Computed values

one-shot HSE06 on r²SCAN+rVV10 orbitals and geometries predicts that a free-standing (010) film of 12 cation layers cut from polar orthorhombic (Pca21) ZrO2 (polar axis c, bare) (remark: not checked against measurements; the k-mesh can miss a band edge) has a bulk-referenced electron affinity (average of the two surfaces) of 2.68 eV.

HSE06 on r²SCAN+rVV10 geometries predicts that a free-standing (001) film of 6 cation layers cut from monoclinic (P21/c) Hf0.5Zr0.5O2 (Hf and Zr in alternate planes, with 2 × (O replaced by NH) on each face per 27 Å² cell) (remark: not checked against measurements; sensitive to the arrangement of H; the k-mesh can miss a band edge) has a bulk-referenced EA on the higher-vacuum-level side of the slab of 1.46 eV and a χ (bulk CBM, lower-E_vac side) of 1.02 eV.

HSE06 on r²SCAN+rVV10 geometries gives a free-standing (111) film of 2 cation layers cut from polar orthorhombic (Pca21) HfO2 (polar axis c, with 1 × (OH⁻ added on the positive face and H⁺ added on the negative face) per 45 Å² cell) (remark: not checked against measurements; sensitive to the arrangement of H; the k-mesh can miss a band edge) an electron affinity of the P+ face measured from the bulk E_C of 1.96 eV and a χ (bulk CBM, P⁻ surface) of 1.13 eV.